Calculated properties

* gaseous Si(CH2tBu)(OMe)3, name: trimethoxy(neopentyl)silane: G0W0@ωB97X-D3(BJ)//ωB97X-D3(BJ) (remark: not checked against measurements) electron binding energy of occupied level 17, numbered downward from the highest with degenerate levels taken together 22.1 eV, electron binding energy of occupied level 18, numbered downward from the highest with degenerate levels taken together 22.2 eV, electron binding energy of occupied level 19, numbered downward from the highest with degenerate levels taken together 22.7 eV, electron binding energy of occupied level 20, numbered downward from the highest with degenerate levels taken together 25.6 eV, electron binding energy of occupied level 21, numbered downward from the highest with degenerate levels taken together 30.8 eV, electron binding energy of occupied level 22, numbered downward from the highest with degenerate levels taken together 31.6 eV